Computed values

- Cd2Br3Cl (Pm): r²SCAN+rVV10 average Bader charge of Cd 1.11 e, average Bader charge of Br -0.53 e, average Bader charge of Cl -0.62 e
- AcCdSi (Imma): r2SCAN average Bader charge of Ac 1.50 e, average Bader charge of Cd -0.55 e, average Bader charge of Si -0.95 e
- Au2ZnIn (P21/m): r2SCAN average Bader charge of Au -0.65 e, average Bader charge of Zn 0.53 e, average Bader charge of In 0.77 e
- FeHfBr6 (C2/c): r²SCAN+U+rVV10 average Bader charge of Fe 1.25 e, average Bader charge of Hf 2.32 e, average Bader charge of Br -0.60 e
- YCoZn2 (Cmcm): r2SCAN average Bader charge of Y 1.60 e, average Bader charge of Co -0.74 e, average Bader charge of Zn -0.43 e
- Ac2HgO2S2 (P-3m1): r²SCAN+rVV10 average Bader charge of Hg 0.51 e, average Bader charge of Ac 2.19 e, average Bader charge of O -1.45 e, average Bader charge of S -0.99 e
- NaLiTlF5 (C2/c): r2SCAN average Bader charge of Na 0.92 e, average Bader charge of Li 0.91 e, average Bader charge of Tl 1.94 e, average Bader charge of F -0.75 e
- RbNbS3 (Cmc21): r²SCAN+rVV10 average Bader charge of Rb 0.85 e, average Bader charge of Nb 1.95 e, average Bader charge of S -0.93 e
- GdInF6 (Fm-3m): r2SCAN average Bader charge of Gd 2.39 e, average Bader charge of In 2.25 e, average Bader charge of F -0.77 e
- NbW4Cr (P4/mmm): r2SCAN average Bader charge of Nb 0.72 e, average Bader charge of W -0.25 e, average Bader charge of Cr 0.29 e
- Ti3O3N2 (Cmc21): r2SCAN average Bader charge of Ti 2.22 e, average Bader charge of O -1.25 e, average Bader charge of N -1.46 e
- LaPtAl (Pbcm): r2SCAN average Bader charge of La 1.39 e, average Bader charge of Pt -2.72 e, average Bader charge of Al 1.34 e
- Mn5Ru6Ge (Cmmm): r2SCAN average Bader charge of Mn 0.72 e, average Bader charge of Ru -0.63 e, average Bader charge of Ge 0.15 e
- ZrTiGa (P63/mmc): r2SCAN average Bader charge of Zr 0.76 e, average Bader charge of Ti 0.87 e, average Bader charge of Ga -1.63 e
- Rb2NbCl6 (I4/mmm): r²SCAN+rVV10 average Bader charge of Rb 0.88 e, average Bader charge of Nb 2.20 e, average Bader charge of Cl -0.66 e
- ScAu2Al2 (P4/nmm): r2SCAN average Bader charge of Sc 1.62 e, average Bader charge of Au -2.58 e, average Bader charge of Al 1.77 e